gas-phase dissociative electron attachment e⁻ + Nb(SiMe3)F4 → Nb(SiMe3)F3 + F⁻ | ωB97M-V//ωB97X-D3(BJ) (remark: not checked against measurements) | thermodynamic threshold (T = 0 K): 2.01 eV
gas-phase dissociative ionization e⁻ + SiMe3(tBu) → SiMe3 + tBu⁺ + 2 e⁻ | CCSD(T)//ωB97X-D3(BJ) (remark: not checked against measurements) | thermodynamic threshold (T = 0 K): 10.40 eV